Crystal; Symmetry; Case; Theory; Remark; Result
monoclinic Hg4 Pb4 S7 Se1; Cm, No. 8; -; DFT (PBE); doubtful; hole effective mass mh* harmonically averaged over directions 0.591 m0
tetragonal zircon bismuth orthovanadate; I4₁/amd, No. 141; -2.4% strain applied along the [110] axis; DFT (PBE); -; "hole effective mass mh* harmonically averaged over directions 0.875 m0; E_strain 1.098 meV atom⁻¹; uniaxial tensile stress (negative in compression) -0.917 GPa"
Mo2SSe3; P-6m2; +1.5% biaxial strain in the (0001) plane; MS2; -; hole effective mass mh* harmonically averaged over directions 0.954 m0
orthorhombic barium strontium hafnium oxide BaSrHf₂O₆; Pmm2, No. 25; -; DFT (r2SCAN); doubtful; hole effective mass mh* harmonically averaged over directions 1.319 m0
tetragonal strontium aluminum niobate; P4/mmm, No. 123; (100) in-plane biaxial strain of -3%; PW91; doubtful; hole effective mass mh* harmonically averaged over directions 1.241 m0
GaAl5P6; Cm; +3% biaxial strain in the (100) plane; DFT (PBEsol); -; "hole effective mass mh* harmonically averaged over directions 0.308 m0; E_strain 13.69 meV atom⁻¹; mean in-plane stress (negative in compression) 3.500 GPa"
tetragonal yttrium orthoniobate; P4̄m2, No. 115; at p = 12 GPa; DFT (PBEsol); -; hole effective mass mh* harmonically averaged over directions 1.294 m0
monoclinic gallium aluminum arsenide GaAlAs₂; Cm, No. 8; -; DFT (PBE); -; hole effective mass mh* harmonically averaged over directions 0.163 m0
rhombohedral lead zirconate titanate 50/50; R3m, No. 160; -; WC; -; hole effective mass mh* harmonically averaged over directions 0.543 m0
hexagonal Pb6 S1 Se4 Te1; P6̄m2, No. 187; -; DFT (PBE); -; hole effective mass mh* harmonically averaged over directions 0.381 m0
monoclinic Ge3 N8 Si3; Pm, No. 6; -; DFT (PBEsol); -; hole effective mass mh* harmonically averaged over directions 1.215 m0
MgNiO2; R-3m; +2.4% biaxial strain in the (0001) plane, other dimensions held; DFT (PBEsol); doubtful; hole effective mass mh* harmonically averaged over directions 4.180 m0
tetragonal tungsten molybdenum oxide W₃MoO₁₂; P4, No. 75; -; PW91+U; doubtful; hole effective mass mh* harmonically averaged over directions 2.511 m0
rhombohedral Ge1 N8 Si5; R3̄m, No. 166; -; DFT (r2SCAN); doubtful; hole effective mass mh* harmonically averaged over directions 0.998 m0
rock-salt CaSe; Fm-3m; -0.75% uniaxial strain along [110]; DFT (PBE); -; "hole effective mass mh* harmonically averaged over directions 0.405 m0; E_strain 0.403 meV atom⁻¹; uniaxial tensile stress (negative in compression) -0.560 GPa"
cubic cesium thallium trichloride; Fm3̄m, No. 225; uniaxial ε_[110] = +2%, ε⊥ = 0; rSCAN; -; "hole effective mass mh* harmonically averaged over directions 0.596 m0; E_strain 0.779 meV atom⁻¹; uniaxial tensile stress (negative in compression) 0.503 GPa"